First-principles data

Formula  Space group  Case  Theory  WF [eV]
half-Heusler MgNiBi(100) surface  -  Ni termination above MgBi  r²SCAN  4.0
VAuAl intermetallic  P4/nmm  (101) slab, Al termination above V  r²SCAN  4.0
YHfRh₂ intermetallic  P4/mmm  (100) slab, a half layer of Rh termination above YHf  r²SCAN  3.7
Ta₁₁Ru intermetallic  Immm  (100) slab, Ta₁₁Ru termination above Ta₁₁Ru  r²SCAN  4.8
scandium rhodium telluride Sc₆RhTe₂  P-62m  (11-20) slab, Sc termination above 2 Sc  r²SCAN  3.0
strontium rhodium tin antimonide Sr₂Rh₄Sn₃Sb  P-4m2  (101) slab, a half layer of Sr termination above RhSb  r²SCAN  2.9
cerium rhodium silicide CeRhSi₃  I4mm  (100) slab, CeRhSi₃ termination above CeRhSi₃  r²SCAN  3.9
La₆FeCoIn₂ intermetallic  I4mm  (110) slab, La₂In₂ termination above La₄FeCo  r²SCAN  2.9
Ca₂NiSn₆ intermetallic  Amm2  (100) slab, a half layer of Ca₂Sn₂ termination above NiSn₄  r²SCAN  3.0
Heusler Cu₂ZrAl(110) surface  -  Cu₂ZrAl termination above Cu₂ZrAl  r²SCAN  4.4
Cu₂ZnSnTeSe₃(20-1) surface  Cm  Sn termination above ZnSe₂  r2SCAN+rVV10  5.2
yttrium palladium silicide YPd₂Si₂  I4/mmm  (001) slab, Si termination above 2 Pd  r²SCAN  4.6